r2SCAN meta-GGA run on Sc2CF2 [P-3m1] (remark: doubtful) finished: directional harmonic mean hole mass ⟨1/mh*⟩⁻¹ = 1.085 m₀
BEEF-vdW run on tetragonal Sc3Cd2In [P4/mmm] finished: density of states N(E) averaged over approximately EF ± 0.2 eV = 1.058 states/eV per atom, G_VRH = 27.95 GPa, Young's modulus (Voigt–Reuss–Hill average) = 73.19 GPa, C11 = 77.27 GPa, C12 = 56.55 GPa, C13 = 58.61 GPa
r2SCAN meta-GGA run on rhombohedral Pb3HgZnS5 [R3m] finished: electron band mass = 0.58 m₀
r2SCAN meta-GGA run on hexagonal Y2Co6Al3B [P-6m2] (remark: doubtful) finished: spin polarisation of the electronic states near the Fermi level = -40.15 %, max. atomic spin moment ms = 0.855 μ_B
SevenNet-l3i5 (machine-learned potential) run on tetragonal BaLaTi2O5 [P4/mmm] finished: formation energy from the elements = -3.0 eV/atom
HSE06 hybrid DFT run on tetragonal Nb2FeNi9 [P4/mmm] (remark: doubtful) finished: formation energy from the elements = -0.1 eV/atom
r2SCAN meta-GGA run on trigonal ordered In0.75Ga0.25P0.25As0.75 [P3m1], under biaxial strain of +0.75% in the (0001) plane finished: relative change in the (0001) interplanar spacing = -0.353 %
r2SCAN meta-GGA run on Nb4CrOsB4 [P4/m] (remark: doubtful: it includes the strain energy of another functional's geometry) finished: formation energy from the elements = -0.7 eV/atom